PdNb<sub>2</sub>Si<sub>2</sub> (space group Immm), uniaxially strained by +1.5% along [100]
functional: WC
volume: 15.2 Å³ per atom

TiHfCN (space group P-6m2)
functional: HSE06 hybrid DFT
density of states within about 0.2 eV of the Fermi level: 0.244 states/eV per atom

wurtzite InP, -3% isotropic strain within the (10-10) plane
functional: DFT (PBEsol)
energy relative to the unstrained cell: 18.82 meV/atom
mean in-plane stress, positive in tension: -3.933 GPa

In4BiSb3 (space group P-43m), +0.8% uniaxial strain along [001]
functional: MACE-MPA-0 (machine-learned potential)
remark: without LO-TO splitting
top optical phonon: 168 cm⁻¹

GeSn<sub>2</sub>S<sub>5</sub>Se (space group P3m1)
functional: r2SCAN+D3(BJ)
energy of formation: -0.47 eV per atom

TlBa<sub>2</sub>SbO<sub>6</sub> (space group I4/m)
functional: DFT (PBEsol)
energy of formation: -1.97 eV per atom

InSc<sub>2</sub>N<sub>3</sub> (space group P-3m1), at p = 2 GPa
functional: r2SCAN0
calculated smallest direct gap: 4.331 eV

ThCaRb<sub>2</sub>Se<sub>4</sub> (space group P2/m)
functional: DFT (PBEsol)
remark: doubtful
hole mass (harmonic mean over directions): 1.086 m_e